First-principles data

BaPdSi(100) slab (P2_13, cubic) by DFT-PBEsol → work function Φ 3.05 eV
Rh3SbTe2 (P63/mmc), (10-10) surface by DFT-r2SCAN (remark: on (10−10), nearest to Rh) → r2SCAN activation energy for H2 dissociation from the gas phase 0.14 eV
Na3SbS4 (C2), (10-1) surface by DFT (LDA) → γ_surf 0.31 J/m2
TiNiPt3Zn3 (Pm, monoclinic) by DFT-r2SCAN → bulk modulus 186 GPa
Fe23B6 (Cmmm, orthorhombic) by DFT-r2SCAN (remark: the magnetic order is undecided) → maximum on-site magnetic moment 2.82 Bohr magnetons, magnetization 2.22 T, abs(P(E_F)) 55 %, lowest energy among non-FM spin configurations, referenced to FM 4 meV per magnetic atom; vs observed: Fe23B6 (Fm-3m): saturation magnetisation 1.7 T (298 K)
ZnBeGe2N4 (Pmn2_1, orthorhombic) by a calculation of effective masses (r²SCAN on HSE06's structure, without spin-orbit coupling) → electron effective mass in the lightest direction 0.24 mₑ, electron effective mass in the heaviest direction 0.31 mₑ, electron density-of-states effective mass 0.27 mₑ, splitting between the lowest and next conduction bands at the conduction band minimum 1.65 eV, closest approach in energy of the next band to the lowest conduction band in the vicinity of the CBM 1.51 eV, splitting between the spin-up and spin-down conduction band minima 0.00 eV
Co6Ta2O9(TeO3)2 (R32, rhombohedral) by r²SCAN+U+rVV10 → shear modulus G 38 GPa, Young's modulus 96 GPa
ScWCN(11-28) slab (P6_3mc, hexagonal) by DFT-r2SCAN → γ_surf 2.83 J/m2
Rh2Pd6ZnIn7 (Fd-3m) by r²SCAN+rVV10 → density 10.73 g/cc, E_compound − E_competing phases 22 meV per atom, E_coh per atom 4.21 eV/atom, electronic DOS g(E_F) 0.22 per eV per atom
Sr2BeAs2 (Pmmn, orthorhombic) by r²SCAN+rVV10 → formation enthalpy -1.09 eV/atom
SiB31P32H (R3m, rhombohedral), no spin by r²SCAN+rVV10 → density 2.97 g/cc, E_coh per atom 5.29 eV/atom
ZrPtAu2 (Pmmn, orthorhombic) by DFT-r2SCAN → shear modulus G 47 GPa, Young's modulus 131 GPa